| crystal | symmetry | theory | formation energy per atom [eV per atom] | observed |
|---|---|---|---|---|
| RhY5Si4 | P21/m | r2SCAN | -0.9 | - |
| Ba2AsCl | Fd-3m | r2SCAN+rVV10 | -2.0 | - |
| SrCs2Ge4 | I-4 | r2SCAN | -0.3 | - |
| K2ZrF6 | Fm-3m | HSE06 | -3.5 | - |
| Ga11Hf3 | P4/mmm | PBE | -0.3 | - |
| SrBaNF | R3m | r2SCAN | -2.0 | - |
| CrCsBrCl2 | P4/mbm | r2SCAN+U+rVV10 | -1.7 | - |
| GeAs | C2 | r2SCAN+D4 | 0.1 | - |
| SrS | Pm-3m | r2SCAN+rVV10 | -2.2 | SrS (NaCl type, Fm-3m): formation enthalpy = -108.1 kcal/mol |
| Os3CaP3 | Fmmm | r2SCAN+rVV10 | -0.5 | - |
| BiTlO2 | Pmma | r2SCAN+rVV10 | -1.1 | - |
| CaLiBN2 | P4/nmm | r2SCAN+rVV10 | -1.2 | - |
| Hg2Li3CsS4 | Cmme | r2SCAN+rVV10 | -1.0 | - |
| Cs2HfF6 | Fm-3m | HSE06 | -3.6 | - |
| Fe2Ba2O5 | Imma | r2SCAN+U | -2.3 | - |
| CaLu2Au3 | P-3m1 | r2SCAN | -0.9 | - |
| Zr2Ti2SbAs | I4mm | r2SCAN | -0.9 | - |
| RbRhO2 | R-3m | PBE | -1.0 | - |
| AuPdRbCl4 | P-1 | r2SCAN+rVV10 | -1.1 | - |
| Ta3Os5B2 | P4/mbm | PBE | -0.4 | - |
| PtRb2H2 | I4/mmm | r2SCAN | -0.4 | - |
| WUB4 | Pbam | r2SCAN | -0.5 | - |
| NiB2S2 | P3m1 | PBE | 0.0 | - |
| Co2MnB3 | P212121 | r2SCAN | -0.3 | - |
| ThOF2 | P63/mmc | r2SCAN | -4.4 | ThOF2 (phase not stated): formation enthalpy = -1665.2 kJ/mol (298 K) |
| AuAgF6 | Ia-3 | r2SCAN+rVV10 | -1.2 | - |
| Eu5Nb4O20As | I41/a | r2SCAN | -3.0 | - |
| MnLiF3 | R3c | r2SCAN+U | -3.0 | - |
| LiAc2FeO6 | Fm-3m | r2SCAN+U | -2.8 | - |
| BeF2 | P-62c | r2SCAN+rVV10 | -3.5 | BeF2 (phase not stated): formation enthalpy = -1027.4 kJ/mol (298 K) |
| Ir3Ta2Hf3 | P4mm | r2SCAN | -0.7 | - |
| ZnScPO | R-3m | r2SCAN+rVV10 | -1.9 | - |